With PBEsol, we obtain for the (10-10) surface of Ta2Co3Sn in P63/mmc (4.3 Å film) a work function of 4.2 eV. With r2SCAN, we obtain for Ti5CrRh4 (110) in P4/mmm, #123 (film thickness 8.4 Å) (remark: doubtful) a work function of 4.3 eV.